First-principles data

According to optB86b-vdW, Nb₂S₄Se₂W [Cm, #8] has a heat of formation of -0.95 eV per atom.
According to DFT-r2SCAN, C₁₃Nb₁₂W [R3̄, #148] has a heat of formation of -0.57 eV per atom.